According to MACE-MPA-0 (machine-learned potential), GaAlNSb [Pmc21] (remark: doubtful: it relaxed to a cell whose proportions differ from the given one's by over 8%) has a volume per atom of 18.6 A^3/atom.